Q: What does r2SCAN-D4/SMD//B3LYP-D4 with 12 explicit outer waters give for the aqueous equilibrium [Si(OH)4] + HF ⇌ [SiF(OH)3] + H2O (remark: not checked against measurements, and ωB97M-V/SMD's mean absolute error on binding constants is 1.8 log units)?
A: The common logarithm of the reaction equilibrium constant at 25 °C is 1.5.

Q: What does rev-vdW-DF2 give for CH<sub>3</sub>CH<sub>2</sub>C* dissociation to CH<sub>3</sub>CHC* + H* over ε-TaN(10-11) with N termination (remark: not checked against measurements)?
A: The reaction energy at infinite separation of the adsorbed species is -0.44 eV.

Task: estimate the r2SCAN ΔSCF result for a Hf atom (bonded to 5 O at 2.00 to 2.28 Å and 1 N at 2.12 Å; bonded to the added N; 2.9 Å into the amorphous HfO2 from the electrode's outer plane) at interstitial N (2.1 Å into the amorphous HfO2 from the electrode's outer plane) in a stack of a-HfO<sub>2</sub>/a-SiO<sub>2</sub> between TiN(001) electrodes with 1.7 extra O atoms per nm² (remark: atoms' shifts narrowly missed their lab check; one small model of the interface; includes a wider rearrangement of the stack; without the defect, a final state screened by an electron from the metal, up to 1 eV under the poorly screened one; the frozen core made Hf's shifts 21% too large in test molecules).
Answer: ΔE<sub>B</sub>(Hf 4f) relative to the same atom in the defect-free system -0.19 eV

Q: What does r2SCAN+rVV10 give for atomic Cl adsorbed on diamond(100)-(2×1), with one H on each dimer atom (coverage of 0.99 × 10¹⁴ cm⁻²) (remark: the gap nearly closes, so it's sensitive to the cell and method)?
A: The slab deformation energy is 0.05 eV, the interaction energy of the deformed adsorbate and surface is -0.99 eV, the adsorption energy contribution from nonlocal vdW correlation is -0.11 eV, the ZPE change on adsorption is 0.01 eV and the highest adsorbate harmonic frequency is 121 cm-1.

Task: estimate the HSE06 on r2SCAN geometries result for an O atom (bonded to 3 Ga; 3.57 Å from the defect) at interstitial H (charge -1; as a hydroxyl; nearest metals Ga at 2.0 Å, Ga at 2.5 Å, Ga at 2.5 Å, Ga at 3.1 Å and Ga at 3.7 Å) in amorphous Ga2O3 (remark: such values missed their lab check; a learned potential made the glass; metals trap two of the electrons, and in HSE06 such forms are almost never as stable as charge +1).
Answer: ¹⁷O QCC (C_Q) 4.55 MHz

Q: What does r2SCAN + a wind-force scattering model give for the jump of one host Al atom into a neighboring Al vacancy in ZrAl in Cmcm (2.64 Å jump with fractional vector 0, -0.14, 0.5) (remark: this method missed its lab check; not relaxed in its magnetic state; its sign is often wrong in transition metals)?
A: The wind effective valence times resistivity, K, with the current parallel to the atomic jump (negative sign for a wind force along the electron flow) is -147 micro-ohm cm, the electron-wind force coefficient K, Z<sub>wind</sub> × ρ, b-axis current (minus sign means driven along the electron flow) is -92 micro-ohm cm and the K (= ρ·Z<sub>wind</sub>, j ∥ c, negative along the electron flow) is -176 micro-ohm cm.

Task: estimate the harmonic transition-state theory on rev-vdW-DF2 result for the surface reaction N<sub>2</sub>H<sub>4</sub>* + O* ⟶ NH<sub>2</sub>NH* + OH* on the W(110) slab (remark: this method missed its lab check on barriers; the barrier may be too low, as DFT didn't follow the whole path).
Answer: log10 k<sub>fwd</sub> (s⁻¹ per site, unit coverages) at 200 °C 7.4, log10 k<sub>fwd</sub> (s⁻¹ per site, unit coverages) at 300 °C 8.3, log10 k<sub>fwd</sub> (s⁻¹ per site, unit coverages) at 400 °C 9.0 and base-10 logarithm of the per-site reverse rate constant in s⁻¹ at 300 °C and unit coverages 8.0

Q: What does transition-state theory on ωB97M-V//r2SCAN+rVV10 give for the reaction SiHCl3(g) → SiHCl2* + Cl* (dissociative adsorption; SiHCl2 goes to the C atom and Cl to the Si atom) at two bonded surface atoms (bare Si and bare C) on otherwise H-covered 4H-SiC(11-20) (1.07 nm² supercell) (remark: r2SCAN+rVV10 missed its lab check on barriers)?
A: The base-10 logarithm of the per-site rate (s⁻¹, per free site) of barrier crossing from the gas at 1 Torr and 1100 °C is 2.7, the base-10 logarithm of the per-site rate (s⁻¹, per free site) of barrier crossing from the gas at 1 Torr and 1350 °C is 2.5, the base-10 logarithm of the per-site rate (s⁻¹, per free site) of barrier crossing from the gas at 1 Torr and 1600 °C is 2.4, the log10 k<sub>ads</sub>→TS (k in s⁻¹) at 1100 °C is 11.3, the log10 k<sub>ads</sub>→TS (k in s⁻¹) at 1350 °C is 11.4 and the log10 k<sub>ads</sub>→TS (k in s⁻¹) at 1600 °C is 11.4.